NH2- and H-passivated Si(100)-2×1 (one of each per dimer, NH2 lining one side of the row and H the other), reacted NF3 (split into N (on Si) and 3 × F (on Si)), surface coverage 0.85 nm⁻² | r²SCAN on r²SCAN+rVV10 geometries (remark: other products may be lower) | E_vac(with adsorbate) − E_vac(without adsorbate): 0.30 eV
bare monoclinic-phase ZrO2 (-111) substrate, reacted SiMe2Cl2 (split into C2H6ClSi (on O and Zr) and Cl (on Zr)), surface coverage 0.75 nm⁻² | r²SCAN on r²SCAN+rVV10 geometries (remark: other products may be lower) | E_vac(with adsorbate) − E_vac(without adsorbate): -0.20 eV
clean Cu2O(111) surface, intact adsorbed SiMe3Cl, surface coverage 0.81 nm⁻² | r²SCAN on r²SCAN+rVV10 geometries (remark: another termination may be more stable; the surface is metastable, as it has a lower form; includes a rearrangement of the slab; at best metastable, as a reacted form is lower) | E_vac(with adsorbate) − E_vac(without adsorbate): -1.20 eV
clean MgO(100) surface, reacted hexafluoroacetylacetone (enol) (split into C5HF6O2 (on Mg) and H (on O)), surface coverage 0.71 nm⁻² | r²SCAN on r²SCAN+rVV10 geometries (remark: other products may be lower) | E_vac(with adsorbate) − E_vac(without adsorbate): 0.51 eV
(101) surface of α-cristobalite SiO2 with NH2 at a coverage of 4.9 nm⁻², adsorbed product of the step N-H* + Si2Cl6 → N-Si(SiCl3)Cl2* + HCl (SiCl3 = trichlorosilyl), surface coverage 0.61 nm⁻² | r²SCAN on r²SCAN+rVV10 geometries (remark: one of several forms of this termination; the surface is metastable, as it has a lower form; the product may have lower forms) | E_vac(with adsorbate) − E_vac(without adsorbate): 0.63 eV
clean amorphous HfO2 surface, reacted EtOH (split into C2H5O (on Hf) and H (on O)), surface coverage 0.84 nm⁻² | r²SCAN on r²SCAN+rVV10 geometries (remark: one small patch, and a learned potential made the glass; other products may be lower) | E_vac(with adsorbate) − E_vac(without adsorbate): -0.44 eV
(10-10) surface of AlN with one OH group bound to each outermost aluminum atom and one hydrogen atom to each outermost nitrogen atom, reacted WF6 (turned into F6OW (with O from the slab, on Al)), surface coverage 1.08 nm⁻² | r²SCAN on r²SCAN+rVV10 geometries (remark: the surface is metastable, as it has a lower form; other products may be lower) | E_vac(with adsorbate) − E_vac(without adsorbate): 0.84 eV
clean (10-10) surface of β-Si3N4, reacted ZrCl4 (split into Cl2Zr (on N and Si) and 2 × Cl (on Si)), surface coverage 0.76 nm⁻² | r²SCAN on r²SCAN+rVV10 geometries (remark: other products may be lower) | E_vac(with adsorbate) − E_vac(without adsorbate): -0.17 eV